DFT results

Q: What does r²SCAN+D3(BJ) give for an arsenic atom occupying a selenium lattice site (As_Se) (site 4 of 4) in TaW3S4Se4 (Cm) (substitution level 1/8)?
A: The a is 25.36 angstrom, the cell parameter along the b axis is 3.261 angstrom, the unit-cell edge length c is 5.670 angstrom, the average distance from the dopant site to its 3 nearest neighbors is 2.575 angstrom and the relative change in volume per atom is -0.278 %.

Task: estimate the r²SCAN result for a vanadium atom occupying a niobium lattice site (next to 2 Au and 12 Nb) in Nb3Au2 (I4/mmm) (substitution level 1/15).
Answer: a 3.383 angstrom, unit-cell edge length c 15.31 angstrom, average distance from the dopant site to its 14 nearest neighbors 3.001 angstrom and relative change in volume per atom -1.007 %

Q: What does r²SCAN give for Sb substituting for Sn (next to 4 Si) in SnGe2Si4 (Cm) (1 in 6)?
A: The a is 6.945 angstrom, the cell parameter along the b axis is 4.004 angstrom, the unit-cell edge length c is 23.05 angstrom, the average distance from the dopant site to its 4 nearest neighbors is 2.577 angstrom and the relative change in volume per atom is -0.068 %.

Task: estimate the r²SCAN result for LaIr3Pt2 (P6/mmm).
Answer: a 5.365 angstrom and unit-cell edge length c 4.346 angstrom